Computed values

r2SCAN gives a (1 0 1)-oriented orthorhombic Co₁₃Ni₃ surface in Amm2, orthorhombic a γ_surf of 2.40 J m-2.

r2SCAN gives a (0 0 1)-oriented orthorhombic BaVO₃Cl surface in Pnma, orthorhombic a γ_surf of 0.33 J m-2.

r²SCAN+rVV10 gives a (1 0 0)-oriented half-Heusler YPdSb surface (remark: may be polar) a γ_surf of 1.35 J m-2.

r2SCAN gives a (0 1 -1)-oriented triclinic (NH₄)₄KMgZn₆In₂F₂₁ surface in P1, triclinic a γ_surf of 0.42 J m-2.

r²SCAN+U+rVV10 gives the (110) surface of CuSO4 in Pnma a γ_surf of 0.66 J m-2.

r2SCAN predicts that a (0 1 0)-oriented orthorhombic IrPt₃Si₂ surface in Pmmm, orthorhombic has a γ_surf of 1.99 J m-2.

r²SCAN+U gives a (2-1-13)-oriented rhombohedral AlMoO₃ surface in R-3, rhombohedral a γ_surf of 1.79 J m-2.

r2SCAN gives a (10-11)-oriented rhombohedral Zr₂BeAl₃ surface in R-3m, rhombohedral a γ_surf of 1.80 J m-2.

r²SCAN+rVV10 gives a (0001)-oriented trigonal CsY₃HfZr₄N₉ surface in P3m1, trigonal a γ_surf of 0.32 J m-2.

r2SCAN gives a (10-11)-oriented hexagonal KBa₃Sr₂Mn₆O₁₈ surface in P6₃/mcm, hexagonal a γ_surf of 0.99 J m-2.

PBEsol predicts that a (1 0 0)-oriented orthorhombic NaLaTa₂O₇ surface in Imma, orthorhombic has a γ_surf of 1.17 J m-2.

PBEsol gives a (10-13)-oriented hexagonal Zr₄SnC₃ surface in P6₃/mmc, hexagonal a γ_surf of 2.34 J m-2.

r2SCAN predicts that a (2 1 0)-oriented cubic HfCoCuSn surface in F-43m, cubic has a γ_surf of 1.65 J m-2.

r²SCAN+rVV10 gives a (0 0 1)-oriented triclinic Rh₂Ge₃Te₃ surface in P-1, triclinic a γ_surf of 0.60 J m-2.

r2SCAN gives a (1 1 2)-oriented orthorhombic MgZnSiO₄ surface in Pnma, orthorhombic a γ_surf of 1.33 J m-2.

r2SCAN predicts that a (1 1 8)-oriented tetragonal TiAl₂ surface in I4₁/amd, tetragonal has a γ_surf of 1.76 J m-2.